Crystal, Space group, Case, Method, Remark, Result, lab value
Ba4Mo3O10, I4/mmm, -, r2SCAN+U, -, total magnetic moment per atom 0.00 μB per atom, -
Ti₃Os₅Ge₂, "R3̄m, no. 166", -, BEEF-vdW, -, mass per unit volume 14.19 g cm⁻³; decomposition energy (negative if stable) 2 meV per atom, -
KNdCl₄, "P4/nbm, no. 125", -, r2SCAN+rVV10, -, mass per unit volume 3.34 g cm⁻³, -
double perovskite Ca₃WO₆, -, -, r2SCAN+rVV10, -, heat of formation -3.12 eV/atom, formation enthalpy = -2930.5 kJ/mol (298 K)
Ce₂Hf₅N₉, "C2/m, no. 12", -, r2SCAN, -, B0 203 GPa, -
MnFe₃Si₄, "R3, no. 146", -, r2SCAN, -, heat of formation -0.28 eV/atom, -
MoO₃, "I4̄2d, no. 122", -, r2SCAN, -, heat of formation -2.04 eV/atom, "MoO3 (Pnma): formation enthalpy = -744.6 kJ/mol, or -1.929 eV/atom (298 K)"
HfZrSi, "P4/mbm, no. 127", -, r2SCAN, -, mean atomic volume 19.0 Å^3/atom, -
Fe₃Co, "P4₂/mmc, no. 131", -, r2SCAN, -, B0 198 GPa, -
TaO₂F, "P3₁21, no. 152", -, r2SCAN, -, total magnetic moment per atom 0.00 μB per atom, -
LaLuTiO₅, "P2₁/c, no. 14", -, HSE06, -, calculated minimum direct band gap 5.48 eV; mass per unit volume 6.44 g cm⁻³; decomposition energy (negative if stable) 68 meV per atom, -
Ba3Ge4Te, I4/mcm, -, HSEsol, -, total magnetic moment per atom 0.00 μB per atom, -
Ag(BF₄)F₂, "P1̄, no. 2", -, HSE06, -, calculated minimum direct band gap 2.07 eV; calculated E_gap with SO coupling 1.99 eV, -
CaFeTiSb₂(PO₄)₆, "R3, no. 146", -, r2SCAN+U, the magnetic order is undecided, total magnetic moment per atom 0.11 μB per atom, -
KBa₅Po(BO₃)₃, "P6₃mc, no. 186", -, HSE06, -, calculated minimum direct band gap 3.32 eV; calculated E_gap with SO coupling 2.69 eV; mass per unit volume 4.89 g cm⁻³; decomposition energy (negative if stable) 29 meV per atom, -
In₁₈WN₂₀, "P2₁/m, no. 11", -, r2SCAN, -, mass per unit volume 6.81 g cm⁻³; decomposition energy (negative if stable) 30 meV per atom; cohesive energy of the solid 3.87 eV/atom, -
Na₅Cu₅O₆F₂, "P2₁/m, no. 11", -, r2SCAN, the magnetic order is undecided, total magnetic moment per atom 0.11 μB per atom, -
TiMo3C4, R3m, -, r2SCAN, -, mass per unit volume 7.84 g cm⁻³; cohesive energy of the solid 6.88 eV/atom; DOS at the Fermi level 0.239 per eV per atom, -
ZrRuTe, Pnma, -, r2SCAN, -, mass per unit volume 9.38 g cm⁻³; decomposition energy (negative if stable) 257 meV per atom; cohesive energy of the solid 5.32 eV/atom; DOS at the Fermi level 0.19 per eV per atom, -
YGaTe, "P4/nmm, no. 129", -, r2SCAN+rVV10, -, mean atomic volume 25.7 Å^3/atom, -
CsIr₂As₂, "I4/mmm, no. 139", "(001) face, another cut of the same face", r2SCAN+rVV10, -, surface energy γ 0.67 J m-2, -
In₉Sn₇PTe₁₅, "R3̄m, no. 166", (101̄1) face, r2SCAN+rVV10, -, surface energy γ 0.45 J m-2, -
Li₂HfSe₃, "C2/m, no. 12", -, r2SCAN, -, B0 43 GPa, -
CsCuSnS3, P4/mcc, -, HSE06, -, calculated E_gap 2.74 eV, -
Ba₃Ca₂Ge₃, "Cmcm, no. 63", (041) face, r2SCAN, -, surface energy γ 0.52 J m-2, -
Pd₃AuNb₂Te₁₂, "C2/m, no. 12", -, r2SCAN+rVV10, -, mean atomic volume 26.9 Å^3/atom, -
Na₂ZnH₂Te, "Pnma, no. 62", -, r2SCAN+rVV10, -, mass per unit volume 3.30 g cm⁻³; decomposition energy (negative if stable) 71 meV per atom; cohesive energy of the solid 2.34 eV/atom, -
Rb₄BeNb₂Te₈, "P1̄, no. 2", -, r2SCAN+rVV10, -, calculated minimum direct band gap 1.11 eV, -
LiBaMgAlGeN₄, "I4̄, no. 82", -, r2SCAN, -, mass per unit volume 4.66 g cm⁻³; decomposition energy (negative if stable) 4 meV per atom; cohesive energy of the solid 4.49 eV/atom, -
NaSnN, "R3m, no. 160", -, HSE06+D3, -, total magnetic moment per atom 0.00 μB per atom, -
4H-SnS2, P63mc, -, HSE06+D3, -, mean atomic volume 21.8 Å^3/atom, -
BaBeSi, "P6₃/mmc, no. 194", -, r2SCAN+rVV10, -, total magnetic moment per atom 0.00 μB per atom, -